Calculations on a Mn dopant on a Cu site in CuSbTe [Pnma, no. 62] (1 out of 8) with BEEF-vdW (remark: doubtful) yield a ΔE_sub of 0.45 eV.
With r²SCAN+D3(BJ)+SOC, we obtain for a nanosheet of NbSn2PtS8 [P2/m, no. 10] (2 layers thick) (remark: doubtful) a near-Fermi-level density of states (DOS, window half-width ≈ 0.2 eV) of 0.296 states/eV per atom.